Simulation summary

[RPBE on r²SCAN geometries] cubic copper (Cu) (Fm-3m), S_Cu at the ESF on the (111) plane (remark: not checked against measurements): ΔE_seg (site adjacent to the fault plane, nearest position, negative = segregation favored) = -0.121 eV
[HSE06 on r²SCAN geometries] amorphous InGaZnO4, O atom (bonded to 1 In, 1 Ga and 1 Zn; 3.16 Å from the defect) at interstitial H (charge +1; as a hydroxyl; nearest metals Ga at 2.4 Å, Ga at 2.7 Å, Zn at 2.7 Å, Ga at 2.8 Å and Ga at 3.2 Å) (remark: such values missed their lab check; a learned potential made the glass; includes a lasting rearrangement of the glass): ¹⁷O quadrupole coupling constant (C_Q) = 5.42 MHz
[PBE0-D3(BJ)] gas-phase reaction SnF2 → SnF + F: d(Sn-F) to the leaving ligand in the reactant = 1.934 Å, cumulative Wiberg-Mayer bond order of the leaving ligand to the remaining fragment = 0.67, relaxed force constant of the cleaved bond, before cleavage = 339 N/m, q_Bader(LG), reactant (LG = leaving group) = -0.74 e, ΔE_elec for dissociation into unrelaxed fragments = 514 kJ/mol
[rev-vdW-DF2] Si(111), with one H on each top Si atom, ordered monolayer of the alkene C8H8 (Si-H* + R-CH=CH2 → Si-CH2CH2R*, R = phenyl), 3.91 molecules per nm², 2 per cell (remark: this kind of calculation missed its lab check; such tilts were far too large): avg. tail tilt vs. surface normal = 20.5 degrees
[RPBE-D3//r²SCAN+rVV10] MeOH adsorbed on bare In0.5Ga0.5As(110), coverage 0.69 per nm², intact (remark: the same calculation in r2SCAN+rVV10 missed its lab check; the alloy is an ordered stand-in): E_slab+ads − E_slab − E_ads,free = -0.75 eV
[r²SCAN on r²SCAN+rVV10 geometries] hydroxylated alpha-phase Al2O3 (0001) with 15.3 × 10¹⁴ bridging OH groups per cm², adsorbed product of the step O-H* + TiCl4 → O-TiCl3* + HCl, adsorbed at a surface density of 0.73 × 10¹⁴ per cm² (remark: the product may have lower forms): change in vacuum level on adsorption (after minus before) = 1.52 eV
[detailed balance with unit sticking on optB88-vdW//rev-vdW-DF2] CH3F/Ir(211) (remark: the same calculation in rev-vdW-DF2 missed its lab check on binding energies): desorption rate constant at 200 °C, log10(k/s⁻¹) = 11.0, desorption rate constant at 300 °C, log10(k/s⁻¹) = 11.5, desorption rate constant at 400 °C, log10(k/s⁻¹) = 11.8
[r2SCAN meta-GGA] bcc-Mo Σ11[1-10](113) STGB with Ta impurities, areal solute density 1.01 atoms/nm² (remark: this method missed its lab check): minimum segregation energy over all sites, relative to the most stable bulk Mo site (negative if bound) = -0.42 eV
[HSE06 hybrid DFT] triclinic HZO (HfZrO4) (P-1), Ta incorporated on the Zr sublattice, ordered phase of the alloy (remark: this method missed its lab check): maximum stable charge state, q_max = 1 e, lowest stable charge state q = -1 e
[r2SCAN meta-GGA] amorphous In2O3, In atom (bonded to 5 O; 3.35 Å from the defect) at an O vacancy (charge 0; the missing O was bonded to 3 In; nearest metals In at 1.7 Å, In at 2.1 Å, In at 2.3 Å, In at 3.3 Å and In at 4.0 Å) (remark: not checked against measurements; a learned potential made the glass; the structure isn't a minimum in HSE06; it may ionize in a larger cell; with the core hole its sign may differ): initial-state In 1s core-level shift (CLS) from the mean In binding energy in the defect-free film = -0.02 eV, initial-state In 1s core-level binding energy shift relative to the same atom in the defect-free structure = 0.15 eV
[scalar-relativistic r²SCAN] isolated Si⁰–Se⁰ atom pair, lowest electronic state found, positive when Se carries the partial positive charge: dipole moment with the atoms 0.5 Å apart = 0.37 D, dipole moment with the atoms 0.6 Å apart = 0.43 D, dipole moment with the atoms 0.7 Å apart = 2.08 D, dipole moment with the atoms 0.8 Å apart = 2.10 D, dipole moment with the atoms 0.9 Å apart = 1.91 D, dipole moment with the atoms 1 Å apart = 1.65 D
[r2SCAN meta-GGA] oxygen vacancy near the a-Al2O3/a-In3GaZn2O8 interface, 2.3 Å from interface 1 in a-In3GaZn2O8, coordinated by 2 Ga and 1 Zn (remark: one site in one model; includes a wider rearrangement of the stack; not converged with the cell's size; a lower structure may be missing; the same calculation in HSE06 missed its lab check): effective U for charge state +1 = -1.67 eV
[PW6B95-D3(BJ)//ωB97X-D3(BJ)] gas-phase reaction MoF6 + cyclo[NHSiH2NHSiH2] → Mo(NHSiH2NHSiH2F)F5, second reactant: a molecular model of a silazane ring of two Si; surface modeled: silicon nitride (remark: not checked against measurements; a structure keeps a stray imaginary mode): H(TS) − H(separated reactants) at 298 K on the singlet (S = 0) surface = -25.2 kJ/mol
[transition-state theory on PBEsol with r²SCAN+rVV10's prefactor] a single Re adatom at an A step (with a square microfacet) of Re(0001) (remark: the same calculation in r2SCAN+rVV10 missed its lab check on barriers): Γ_hop per path on the terrace at 25 °C = 30 s⁻¹, Γ_hop per path on the terrace at 100 °C = 4900 s⁻¹, Γ_hop per path on the terrace at 250 °C = 1.6e+06 s⁻¹, Γ_hop per path on the terrace at 400 °C = 3.9e+07 s⁻¹
[HSE06 hybrid DFT] α-quartz silica (P3_221), defect pair of N incorporated on the O sublattice and P incorporated on the Si sublattice, charge -1, spin 1/2, about C1 symmetry, nucleus: O with 1 Si at 1.60 Å and 1 P at 1.71 Å, 1.71 Å from the atom with the most spin (remark: this charge is never the stable one): isotropic part of the ¹⁷O hyperfine tensor = -114 MHz, electron–nuclear dipolar coupling constant T for ¹⁷O (A∥ = A_iso + 2T) = -28.9 MHz, e²qQ/h for ¹⁷O = -5.60 MHz, quadrupole asymmetry parameter = 0.48, spin density integrated over the atom's Voronoi cell = 0.176 electrons, N_s↑ − N_s↓ in the atom's PAW sphere = 0.013 electrons
[r²SCAN+rVV10] Al(NMe2)3 adsorbed on bare W(110), molecular adsorption, coverage 0.88 nm⁻²: E_def(surface) = 0.37 eV, molecular deformation energy on adsorption = 1.58 eV, adsorbate-surface interaction energy E_int at the adsorbed geometry = -5.73 eV, nonlocal dispersion contribution to the adsorption energy = -1.16 eV
[r²SCAN+rVV10//rev-vdW-DF2] C2H5* → CH3CH* + H* on the N-terminated ε-TaN(10-11) surface (remark: the same calculation in rev-vdW-DF2 missed its lab check): E_TS − E_IS, with the adsorbed reactant as initial state = 0.85 eV
[r2SCAN meta-GGA] cubic rhodium aluminide (RhAl) (Pm-3m), freestanding [111]-oriented nanowire, 0.57 nm in diameter,, modeled as a periodic Al5Rh5 cell of 10 atoms: broadened density of states at the Fermi level (E_F in the band gap) = 0.364 states/(eV atom)
[r2SCAN meta-GGA] amorphous In-Zn-O with In:Zn = 1:5, O atom (bonded to 1 In and 3 Zn; 3.27 Å from the defect) at an O vacancy (charge 0; the missing O was bonded to 4 Zn; nearest metals Zn at 1.4 Å, Zn at 1.7 Å, Zn at 2.1 Å, Zn at 2.5 Å and Zn at 3.6 Å) (remark: such values missed their lab check; a learned potential made the glass): ¹⁷O quadrupole coupling constant (C_Q) = -2.04 MHz, η (EFG) = 0.53
[r²SCAN-D4//ωB97X-D3(BJ)] dissociative attachment process e + GaCl3(AsH3) → Cl + GaCl2(AsH3)⁻ in the gas phase (remark: not checked against measurements): 0 K thermochemical threshold energy = 1.54 eV
[r²SCAN-D4//ωB97X-D3(BJ)] F⁻ formation from gaseous CHF2CF2CHF2 by electron-induced ion-pair dissociation, leaving CHF2CFCHF2⁺, parent molecule: 1,1,2,2,3,3-hexafluoropropane (remark: not checked against measurements): 0 K thermochemical threshold energy = 11.04 eV
[HISS] 4H-silicon carbide, defect pair of a C vacancy and a Si vacancy, quasi-cubic (k) C and Si sites, total magnetic moment 1 μ_B for q = -1 and 0 μ_B for q = -2, metastable configuration for q = -2 (remark: this method missed its lab check): trap level E_t − E_v (-/2-) = 2.74 eV, trap depth E_c − E_t (-/2-) = 0.94 eV
[r²SCAN-D4//ωB97X-D3(BJ)] Cu⁻ + O2CH channel in DEA to Cu(O2CH) in the gas phase (remark: not checked against measurements): 0 K thermochemical threshold energy = 2.08 eV
[r²SCAN on r²SCAN+rVV10 geometries] clean Rh(111), intact adsorbed thiophene, adsorbed at a surface density of 1.01 × 10¹⁴ per cm² (remark: at best metastable, as a reacted form is lower): surface work function in the presence of the adsorbate = 4.15 eV